At the PBEsol level, CsRbI₂ (space group #123) shows a static dielectric constant of 8.0.